Calculations on NbTcN in P4/nmm with r2SCAN yield a magnetic moment of 0.00 μB/atom.
Calculations on Ge2Si2IBr in P2/m with r2SCAN yield a holes' least distance to the next band, among the states near their edge of 0.00 eV, a hole mass in the lightest direction of 0.21 mₑ, a hole mass in the heaviest direction of 2.83 mₑ, a distance from the holes' edge to the other spin's of 0.00 eV, a holes' distance to the next band at their edge of 0.07 eV and a mean hole mass within the layers in r2SCAN of 0.32 mₑ.
Calculations on MgO$_2$Zn in P3m1, no. 156 (temperature: 300) with HSE06 yield a lattice thermal conductivity in its best direction at 300 K by the Boltzmann equation in HSE06 of 54.58 W/(m K), a mean lattice thermal conductivity with one isotope of each element at 300 K by the Boltzmann equation in HSE06 of 53.58 W/(m K), a share of the heat-carrying phonons' scattering that is by four-phonon collisions at 300 K by the Boltzmann equation in HSE06 of 6.0 %, a free path beyond which half of the heat is carried at 300 K by the Boltzmann equation in HSE06 of 102.2 nm, a lattice thermal conductivity along a at 300 K by the Boltzmann equation in HSE06 of 54.58 W/(m K) and a lattice thermal conductivity along b at 300 K by the Boltzmann equation in HSE06 of 54.58 W/(m K).
Calculations on Al$_2$PSe in P$\bar{3}$m1, no. 164 with HSE06 yield a calculated least direct gap of 2.20 eV.
Calculations on BiF$_{12}$Na$_2$O$_3$TaTi$_2$ in Cc, no. 9 with HSEsol yield a calculated band gap of 5.29 eV.
With r2SCAN, we obtain for Ca$_3$Ni$_8$O$_{16}$Sc in Pm, no. 6 a magnetic moment of 0.32 μB/atom.
With r2SCAN, we obtain for Bi$_4$O$_{12}$Rb$_3$ in Im$\bar{3}$m, no. 229 a volume of 15.9 Å³/atom.
Calculations on ZnRh2O4 in Fd-3m with r2SCAN yield a shear modulus of 63 GPa and a Young's modulus of 171 GPa.
Calculations on CdLu$_2$S$_4$ thiospinel with r2SCAN+rVV10 yield a calculated Kane energy of the transition across the least direct gap of 1.26 eV.
Calculations on Ag$_3$Au$_3$Ge$_4$P$_{12}$Si$_6$ in R3m, no. 160 (temperature: 900, bands: hse06, carriers: holes, doping: 19) with AMSET without the carriers' screening of phonons (r2SCAN's bands fitted to HSE06's, with spin-orbit coupling) yield a share of polar phonons in the pure crystal's scattering of holes at 900 K of 76 %, a rate at which polar phonons scatter holes in the pure crystal at 900 K of 45.7 per ps, a conductivity with 10¹⁹ holes per cm³ at 900 K by AMSET of 67 S/cm and a Seebeck coefficient with 10¹⁹ holes per cm³ at 900 K by AMSET of 453 μV/K.
Calculations on MAX-phase GaNTi$_2$ (spin-orbit: if heavy) with isotropic Eliashberg theory in r2SCAN yield a superconducting temperature by isotropic Eliashberg theory in r2SCAN, with any correction for spin-orbit coupling of 0.0 K.
With r2SCAN, we obtain for a (110) slab of IrSiV$_6$ in Pm$\bar{3}$, no. 200 a work function of 4.13 eV.